compound  case  method  remark  result
amorphous SiO2 with 4.1 F per nm²  etch step (*O)3SiF + CF2(g) → (*O)2SiF-CF2-*O (CF2 inserting into the Si-O back bond), at a site with one Si that starts bonded to F at 1.56, O at 1.61, O at 1.62 and O at 1.64 Å, whose 1.62 Å bond breaks, 1.45 nm² cell  r2SCAN+rVV10  one patch of a glass that a learned potential made; one site of one small amorphous model; the surface is metastable, as it has a lower form; charges from the smooth valence density  sum of the Bader charges of the atoms from the gas phase at the TS -0.09 e; sum of the Bader charges of the atoms from the gas phase (products adsorbed) -0.12 e
HfO2 (amorphous, OH coverage 6.7 nm⁻²)  reaction O-H* + AlMe2Cl → O-AlMeCl* + CH4 (first ligand exchange), 1.19 nm² surface cell  RPBE//r2SCAN+rVV10  not checked against measurements; one patch of a glass that a learned potential made; other bonds change too  E(separated products) − E(separated reactants) -2.45 eV; relative energy of the adsorbed product state before desorption (separated reactants = 0) -2.37 eV; gaseous product desorption energy -0.08 eV